Simulation summary

compound, symmetry, case, functional, ⁶⁹Ga quadrupolar coupling constant CQ [MHz], integrated spin magnetization in the atom's Voronoi volume [electrons]
wurtzite GaN, P63mc, "B on Ga's site next to Mn on Ga's site, charge +1, spin 3/2, about C1 symmetry, nucleus: Ga with 4 N at 1.93 to 2.01 Å, 3.17 Å from the atom with the most spin", DD-PBE0 on HSE06 geometries, 22.5, 0.006